## Ni5Al6O14 in C2/m
Boltzmann equation in r2SCAN results
Wigner coherence term as a fraction of the total lattice thermal conductivity at 300 K (r2SCAN, Boltzmann transport): 4.17 %
r2SCAN BTE mode-averaged phonon linewidth normalized by frequency at 300 K: 1.13 %

## InGa2Se4 in P-3m1
Boltzmann equation in r2SCAN+rVV10 results
Wigner coherence term as a fraction of the total lattice thermal conductivity at 300 K (r2SCAN, Boltzmann transport): 2.00 %
lattice thermal conductivity anisotropy ratio κ_max/κ_min at 300 K (BTE, r2SCAN): 11.23
lowest directional κL at 300 K (r2SCAN, phonon BTE): 0.69 W m-1 K-1
r2SCAN BTE mode-averaged phonon linewidth normalized by frequency at 300 K: 1.70 %
average lattice thermal conductivity at 300 K (r2SCAN+rVV10): 5.39 W m-1 K-1